{"formula": "SrAl2", "sg": "No. 141", "case": "fixed SrZn2 cell", "xc": "r2SCAN+SOC", "computed VBM–CBM gap [eV]": 0.00}
{"formula": "B2PAs", "sg": "No. 122", "case": "under biaxial strain of +1.6% in the (100) plane", "xc": "r2SCAN", "computed VBM–CBM gap [eV]": 1.13}